Simulation summary

| crystal | symmetry | theory | inverse screening length μ [Å⁻¹] |
|---|---|---|---|
| tetragonal AgGaSnS4 | I-4 | a fit to the RPA's screening (on r2SCAN's bands) | 1.25 |
| rhombohedral PbCd(BO3)2 | R-3 | a fit to the RPA's screening (on r2SCAN's bands) | 1.42 |
| rhombohedral KIO3 | R3c | a fit to the RPA's screening (on r2SCAN's bands) | 1.31 |
| rock salt KI | - | a fit to the RPA's screening (on r2SCAN's bands) | 1.15 |
| orthorhombic IrPTe | Pbca | a fit to the RPA's screening (on r2SCAN's bands) | 1.41 |
| rhombohedral LiPbCl3 | R3c | a fit to the RPA's screening (on r2SCAN's bands) | 1.23 |
| rhombohedral KSbF6 | R-3 | a fit to the RPA's screening (on r2SCAN's bands) | 1.47 |
| monoclinic BiBrCl6 | C2 | a fit to the RPA's screening (on r2SCAN's bands) | 1.17 |